First-principles data

Ta3Ru (Fm-3m) was studied in hybrid DFT (HSE06), where its volume per atom equals 16.5 Å³ per atom.

Within SG4, Ba2BiI (R-3m) is found to have a calculated band gap of 0.74 eV.

Ta6V2CrCo3 (Immm) was studied in MACE-MPA-0 (machine-learned potential), where its ΔEf equals -0.07 eV per atom.

Within hybrid DFT (HSE06), BaB2PbO6 (R-3) (+1% biaxial strain in the (10-10) plane) is found to have a calculated smallest direct gap of 4.022 eV.

AgPN2 (I-42d) was studied in DFT (r2SCAN), where its crystal density equals 6.280 g/cm3, its avg. NN distance rNN equals 1.831 Å, its a equals 4.868 Å, its lattice parameter c equals 7.447 Å and its ⟨d⟩ from the Ag site to its 4 NNs equals 2.396 Å.

Sr3CaS2O2 (P4/mmm) was studied in MACE-MPA-0 (machine-learned potential), where its ΔEf equals -2.27 eV per atom.

Cd4SSe3 (R3m) was studied in r2SCAN0+SOC, where its calculated smallest direct gap equals 2.311 eV.

Within PET-OMat-S (machine-learned potential), InGa3P2Sb2 (P3m1) (remark: without LO-TO splitting) is found to have an ω_max(Γ) of 330 cm⁻¹.

In2Ga3N5 (Imm2) was studied in DFT-PBEsol, where its bulk modulus B0 equals 162 GPa.

FeIr7 (Fm-3m) (pressurized to 5 GPa) was studied in DFT (r2SCAN) (remark: not the ground state), where its spin polarisation near the Fermi level equals -0.33 % and its maximum local spin moment equals 3.481 μB.

Within r2SCAN+D3(BJ), tetradymite-type Bi2Te2Se (R-3m) (+3% uniaxial strain along [1-100], other dimensions held) is found to have a lowest optical phonon frequency at Γ (imaginary shown as negative) of 34.19 cm⁻¹.

Within WC, Ba4SbTe2I (I4/mmm) is found to have a calculated band gap of 0.62 eV.